{"formula": "ordered Sn0.5Ge0.5Te (010) surface", "sg": "Cm, #8", "case": "4.3 Å thick film", "xc": "hybrid DFT (HSE06)", "ionization energy [eV]": 4.6}
{"formula": "Al3InSb2As2", "sg": "Pmm2, #25", "case": "V_Al (q = 0) center (site 3 of 3), pure-element reservoirs, 32-atom supercell", "xc": "PET-OMat-S (machine-learned potential)", "defect formation energy [eV]": 2.6}